Computed values

* tetragonal silver zinc aluminum selenide (AgZn2AlSe4) in I-42m: HSE06 a-axis length 5.839 Å, unit-cell parameter c 11.24 Å, mass per unit volume 5.037 g/cm3, average nearest-neighbor distance ⟨dNN⟩ 2.449 Å, shortest interatomic distance 2.397 Å